First-principles data

compound & symmetry & method & result \\
\hline
Ga5P4Sb & I-4m2, #119 & r2SCAN & mass density 4.527 g/cm3; average nearest-neighbor distance ⟨d_NN⟩ 2.402 Å; length of lattice vector a 3.952 Å; unit-cell parameter c 27.92 Å; ⟨d⟩ from the P site to its 4 NNs 2.383 Å \\
Mg3GeO & Pm-3m, #221 & r2SCAN & mass density 3.626 g/cm3; average nearest-neighbor distance ⟨d_NN⟩ 2.273 Å; length of lattice vector a 4.198 Å; ⟨d⟩ from the Mg site to its 2 NNs 2.099 Å \\